Crystal & Theory & Zr–Cl distance in the transition state, breaking bond [Å] & Absolute value of the transition-state imaginary frequency, frozen slab [cm^-1] & q$_{Bader}$(ads) at the TS [e] & ZPVE correction to the forward barrier height [eV] \\
\hline
reaction ZrCpCl* → Zr(Cp)* + Cl* on Al-terminated D023-ZrAl3(110) & rev-vdW-DF2 & 3.46 & 72 & -0.15 & -0.02 \\